Computed values

[r²SCAN] BeO [P63mc], I1 stacking fault on (0001): dilatation normal to the fault plane = 0.005 Å, electron potential-energy step across the fault, towards the cation face = -0.133 eV
[r²SCAN] Si [Fd-3m], coherent twin boundary on (111), p = 10×10²⁰ cm⁻³: dilatation normal to the fault plane = 0.023 Å
[r²SCAN] InSb [F-43m], intrinsic stacking fault on (111), under 3% compressive strain along the plane's normal, counting the work against that constant stress: dilatation normal to the fault plane = 0.038 Å, electron potential-energy step across the fault, towards the cation face = 0.002 eV
[r²SCAN] AlAs [F-43m], coherent twin boundary on (111), a rotation twin, with 10×10²⁰ free electrons per cm³: dilatation normal to the fault plane = 0.01 Å
[r²SCAN] SiC [F-43m], intrinsic stacking fault on (111), stretched by 3% perpendicular to the plane, with the work term for that constant stress included: dilatation normal to the fault plane = 0.017 Å, electron potential-energy step across the fault, towards the cation face = 0.186 eV